Compound & Symmetry & Case & Method & Remark & Result \\
\hline
gaseous Y(allyl)3 & - & name: tris(allyl)yttrium & ωB97M-V//ωB97X-D3(BJ) & - & contribution of carbon 2p atomic orbitals to the molecular orbital that loses an electron on vertical ionization 93 %; RMS radius of the orbital vacated by vertical ionization 2.6 Å \\
Si(100)-(2×1), with one H on each dimer atom & - & reaction Si-H* + Ge(OEt)4 → Si-Ge(OEt)3* + EtOH (ligand exchange on a hydrogen-ended surface), 1.18 nm² cell & r2SCAN+rVV10 & not checked against measurements; crowded by its periodic images & activation energy from the adsorbed state 1.45 eV; ΔE$_{TS}$ (vs. separated reactants) 0.85 eV; transition-state energy relative to the adsorbed products 1.86 eV; overall ΔE‡ including the desorption step (greatest rise from any state to any that follows it) 1.45 eV \\
ZrC (zirconium carbide) & Fm$\bar{3}$m & vacancy-mediated migration of bismuth, on C's site, paired with a vacancy of C & PBEsol on r2SCAN geometries & the same calculation in r2SCAN missed its lab check & extrinsic diffusion activation energy (fixed vacancy concentration) 3.34 eV \\
Q³ α-cristobalite SiO$_2$(101) surface (4.9 SiOH nm⁻²) & - & band of the bend of OH bonded to B (mixed with the Si-O stretch of O bonded to B and Si; B-O stretch of O bonded to B and Si; the higher in wavenumber of 2 such; one mode per cell) at the reacting site before the step B-O-H* + HfCl4 → B-O-HfCl3* + HCl (earlier: BCl3 binds at O-H and loses Cl as HCl, then H2O replaces the grafted group's Cl with OH, releasing HCl (twice)), 1.6 nm² cell & r2SCAN+rVV10 & not checked against measurements & per-cell infrared absorption intensity for light polarized normal to the surface 80 km/mol \\
otherwise uncovered AlAs(110) & - & reaction H* + H* → H2(g) (recombinative desorption) at two bonded surface atoms (Al-H and As-H), 1.36 nm² cell & HSE06-D3(BJ)//r2SCAN+rVV10 & its k-points omit Γ, so the gap may be too wide & calculated initial band gap E$_g$ of the thin slab with its surface states 2.28 eV; E$_{HOMO}$ (slab, vs. vacuum, before reaction) -6.00 eV; position of the initial slab's lowest empty electronic state relative to E$_{vac}$ -3.72 eV; calculated transition-state bandgap of the thin slab with surface states included 2.29 eV; calculated E$_{gap}$ (thin slab, incl. surface states, after reaction, any gas product removed) 2.20 eV; energy of the slab's highest occupied state with respect to vacuum after reaction and desorption of any gaseous byproduct -6.00 eV \\
gaseous InMe3(OH2) & - & name: aquatrimethylindium & binary-encounter-Bethe (BEB) theory on G0W0 levels//ωB97X-D3(BJ) & this method missed its lab check & total electron ionization (EI) cross-section maximum 17.5 Å² \\
bare RuAl(110) & - & ordered monolayer of the amine C8H19N (R-NH2 → RNH2*, R = octyl), 3.19 molecules per nm², 2 per cell & rev-vdW-DF2 & this kind of calculation missed its lab check; r2SCAN+rVV10's magnetism here may be an artefact & coating thickness t (highest atom of the surface before coating to highest atom of the monolayer, H ignored) 7.7 Å \\
reactant-side complex (gas-phase protolysis, TaBr$_3$F$_2$ + HF → TaBr$_2$F$_3$ + HBr) & - & singlet & ωB97M-V//ωB97X-D3(BJ) & not checked against measurements & relative enthalpy at 298 K (vs. separated reactants) -30.0 kJ mol⁻¹ \\
ordered Hf$_{0.5}$Zr$_{0.5}$O$_2$ & Cmmm & cobalt in an interstitial position (Co$_{\mathrm{i}}$) & r2SCAN with HSE06 band edges & a lower state may be missing; less sure for a partly filled d or f shell; the host's gap may be too narrow & (3+/2+) defect level above the top of the valence band 1.99 eV; (3+/2+) defect level below the bottom of the conduction band 3.31 eV; (2+/1+) defect level above the top of the valence band 2.86 eV; (2+/1+) defect level below the bottom of the conduction band 2.44 eV; (1+/1-) defect level above the top of the valence band 4.45 eV; (1+/1-) defect level below the bottom of the conduction band 0.84 eV \\
monoclinic ZrO$_2$ & P2$_1$/c & niobium on the zirconium site (NbZr), charge 0, spin 1/2, about C1 symmetry, nucleus: Nb with 7 O at 2.00 to 2.27 Å, part of the defect and with the most spin & DD-PBE0 on HSE06 geometries & - & net unpaired spin inside the atomic Voronoi polyhedron 0.761 electrons \\
single manganese adatom on copper (100) subjected to 3% in-plane biaxial compression & - & - & r2SCAN+rVV10 & - & adatom–Cu bond length (shortest) at the lowest-barrier diffusion transition state 2.40 Å; adatom height at the transition state of the easiest hop, relative to the clean surface's outermost atom 1.98 Å; QTAIM (Bader) charge at the saddle point of the lowest-barrier hop 0.54 e; magnitude of the adatom's Hirshfeld spin moment at the transition state of the lowest-barrier hop 4.93 μB \\
diffusion of the interstitial O along the coincidence interface of tetragonal MoSi2(110) with Si-terminated 3C-SiC(111) & - & matched at 4:9 surface cells, rotated by 0.1°, SiC strained by -2% and -2.3% & DFT (PBEsol) & the same calculation in r2SCAN missed its lab check; an idealized interface & [$\bar{1}$11] migration barrier 1.86 eV; migration barrier in the plane, perpendicular to [$\bar{1}$11] 1.86 eV; lowest-direction migration energy relative to bulk 0.99 eV; migration barrier in the easiest direction minus the bulk's, plus the segregation energy -3.04 eV \\
corundum (Al$_2$O$_3$) & - & nitrogen–fluorine complex (NO–FO), charge +1, spin 1/2, about C1 symmetry, nucleus: N with 4 Al at 1.88 to 2.10 Å, part of the defect and with the most spin & PBEsol on HSE06 geometries & - & isotropic hyperfine parameter A$_{iso}$ of ¹⁴N 16.5 MHz; dipolar hyperfine coupling T of ¹⁴N (A∥ = A$_{iso}$ + 2T) 34.6 MHz; ¹⁴N quadrupole coupling constant e²qQ/h 5.43 MHz; net unpaired spin inside the atomic Voronoi polyhedron 0.737 electrons \\
amorphous In-Ga-Zn oxide (In:Ga:Zn = 3:1:1) & - & Zn atom (bonded to 4 O at 2.00 to 2.07 Å), defect-free, quenched sample 5 & DFT (r2SCAN) & such values missed their lab check; a learned potential made the glass & C_Q (e²qQ/h) of ⁶⁷Zn 9.2 MHz; electric field gradient asymmetry parameter 0.49 \\
Si$_4$O$_5$N$_2$ glass & - & reaction Si-O + HCl → Si-Cl + H-O of one molecule with one Si-O bond, mean over 3 typical bonds & PBE0-D3(BJ) on r2SCAN+rVV10 geometries & barely checked against measurements; a learned potential made the glass; probably about 0.2 eV too low, to judge by coupled cluster on molecules; many such bonds gave no path; at some sites the attacked bond doesn't fully break; at some sites a higher saddle may lie on the way & relative TS energy ΔE$_{TS}$ (w.r.t. the gas-phase reactant and guest-free glass) 1.65 eV; activation barrier ΔE‡ referenced to the molecule's most stable precursor state at the bond 1.24 eV \\
hydrogen interstitial defect in amorphous In-Ga-Zn oxide of metal composition In:Ga:Zn = 2:1:3 & - & mean over 3 sites with 1 In + 1 Zn around the site & hybrid DFT (HSE06) & a learned potential made the glass; not checked against measurements; in r2SCAN it would probably ionise first at some sites; a larger cell would probably lower r2SCAN's barrier at most sites & smallest single-jump barrier for metal-bonded H to form a hydroxyl group, charge state -1 0.95 eV \\
bare rutile SnO$_2$(110) & - & ordered monolayer of the phosphonic acid C12H11O3P (R-PO(OH)2 → RPO3H* + H*, R = biphenyl-4-yl, H* on a surface anion) & r2SCAN+rVV10 on rev-vdW-DF2 geometries & not checked against measurements; sensitive to the slab's thickness; a small difference, which magnifies errors; at one density or more, not every molecule is bonded to the surface; at one density or more, protons moved, so the layer isn't quite the equation's product; at one density or more, a proton has passed between the heads, so the equation gives their average form & grafting energy per additional molecule between grafting densities of 3.11 and 4.66 nm⁻² (negative = favourable) -1.8 eV \\
pristine Rh(111) & - & band of the Rh-C stretch of CH2 bonded to C and Rh (one mode per cell) at the reacting site after the step ZnEt2 → ZnEt* + Et*, 1.0 nm² cell & r2SCAN+rVV10 & such values missed their lab check in r2SCAN+rVV10; the product may have lower forms & harmonic vibrational wavenumber ν̃ 466 cm^-1; harmonic wavenumber after deuteration (H → D) 424 cm^-1 \\
gaseous Si(CH2SiMe3)Cl3 & - & name: trichloro(trimethylsilylmethyl)silane & CCSD(T)//ωB97X-D3(BJ) & not checked against measurements & vertical ionization potential 10.63 eV; IP_ad 9.56 eV \\
initially bare amorphous HfO2, then modified (O replaced by 2 F: 0.8 per nm²) & - & recoil ejection of HfF from the surface, kick along the outward normal to the group HfF as a whole with ligands that it shared with its neighbours, which has 5 Hf-O and 1 F-Hf bonds to the surface and whose Hf lies 1.08 Å below the highest atom, 1.19 nm² cell at 0 K & r2SCAN molecular dynamics & not checked against measurements; it passes close to another atom; a learned potential made the glass; the threshold for a recoil of one of its atoms alone could be quite different & minimum recoil energy for the Hf to leave as HfFO$_2$ 19.9 eV \\
B1 MgO & - & boron–aluminum complex (BMg–AlMg), charge +1, spin 1/2, about Cs symmetry, nucleus: O with 1 B at 1.53 Å and 5 Mg at 2.09 to 2.38 Å, 1.53 Å from the atom with the most spin & r2SCAN on HSE06 geometries & - & eQV_zz/h at the ¹⁷O nucleus -4.27 MHz; net unpaired spin inside the atomic Voronoi polyhedron 0.042 electrons \\
interstitial H near the Ge(001)/Al$_2$O$_3$ interface & - & 0.7 Å into the amorphous Al2O3 from interface 1, the upper (001) face of Ge against Al2O3, bonded to 1 O at charge +1, bonded to 1 O at charge -1 & HISS & one site in one model; shallow levels aren't counted; includes a wider rearrangement of the stack; the H stays a proton, with its electrons on the stack's own atoms; its depth differs with its charge & energetically favored charge state with E$_F$ at the VBM of germanium 1 e; stable defect charge at the n-type limit of the Ge gap (E$_F$ = E$_{CBM}$) -1 e \\
amorphous hydrogenated silicon with 10 at.% hydrogen content (simulated as H$_{12}$Si$_{108}$) & - & reaction Si-H + CH3OH → Si-OCH3 + H2 of one molecule with one Si-H bond, at one 1.5 Å bond picked for a low transition state, with the attacked Si bonded to H at 1.50, Si at 2.35, Si at 2.45 and Si at 2.49 Å, and the leaving H to 1 Si, before the molecule comes & r2SCAN+rVV10 & a learned potential made the glass & net charge on the attacked Si by Bader partitioning 0.58 e; QTAIM charge of the leaving H atom -0.63 e \\
gallium zinc oxide (amorphous, 2 Ga per 1 Zn) & - & O atom (neighbours Ga at 1.86 Å (which has 4 O), Zn at 2.01 Å (4 O), Zn at 2.06 Å (4 O), Zn at 2.15 Å (4 O); 2.42 Å from the defect) at an O vacancy (charge +2; the missing O was bonded to 2 Ga and 1 Zn; nearest metals Zn at 1.9 Å, Ga at 2.5 Å, Ga at 2.8 Å, Ga at 2.8 Å and Ga at 3.2 Å), 1 eV broadening, energy scale calibrated to ZnO's measured peak & r2SCAN with a full core hole & not checked against measurements; a learned potential made the glass & O K-edge XANES peak height (absolute cross section, peak 1 of 3) 1.18 Mb; peak absorption cross section at the oxygen K edge (2nd peak out of 3) 1.17 Mb; peak absorption cross section σ$_{peak}$ at the oxygen K edge (3rd peak out of 3) 0.53 Mb \\